DFT results

r²SCAN run on Dy2Ru3Ge5 (space group No. 72) finished: mean interband ε2 from 800 to 2500 nm = 25
r²SCAN+U+rVV10 run on Cs2MnBr4Cl2 (space group No. 139) finished: energy above hull = 46 meV/atom, density = 4.18 g/cm³
r²SCAN run on Cs3ReH8 (space group No. 121) finished: mean Bader basin volume (Cs) = 37.1 Å³, mean Bader basin volume (Re) = 16.2 Å³, mean Bader basin volume (H) = 9.6 Å³
r²SCAN run on Nb6FeRu (space group No. 139) finished: log moment slope with log volume = 2.34, hydrostatic bulk modulus = 192 GPa
r²SCAN run on Ni3Al2B2 (space group No. 65) finished: plasma frequency = 4.91 eV, rms Fermi velocity = 5.99 ×10⁵ m/s, resistivity times mean free path = 12.8 ×10⁻¹⁶ Ω m², lowest plasma frequency = 4.40 eV, highest plasma frequency = 5.26 eV, resistivity times mean free path along best axis = 11.4 ×10⁻¹⁶ Ω m²
r²SCAN run on K6MgH8 (space group No. 225) finished: electron effective mass = 0.70 electron masses
r²SCAN+rVV10 run on TaNbCTe2 (space group No. 156) finished: elastic constant (C11) = 219 GPa, elastic constant (C12) = 42.9 GPa, elastic constant (C13) = 17.9 GPa, elastic constant (C33) = 66.8 GPa, elastic constant (C44) = 24.4 GPa, elastic constant (C14) = 0.6 GPa
r²SCAN run on Hf4Fe2Ga5 (space group P2/m) finished: states at Fermi level with spin-orbit coupling = 0.49 per eV per atom
r²SCAN run on MoFe3 (space group No. 123) finished: magnetisation = 1.60 T, spin polarisation at Fermi level = 8 %
r²SCAN+U run on Mg2NbVO6 (space group R3) finished: electron effective mass = 8.60 electron masses
HSE06 run on RbY2InS4 (space group No. 187) finished: computed band gap = 2.4 eV
r²SCAN run on CePd3As2 (space group No. 12) finished: plasma frequency = 1.89 eV, rms Fermi velocity = 2.23 ×10⁵ m/s, resistivity times mean free path = 33.7 ×10⁻¹⁶ Ω m², lowest plasma frequency = 1.49 eV, highest plasma frequency = 2.17 eV, resistivity times mean free path along best axis = 28.2 ×10⁻¹⁶ Ω m²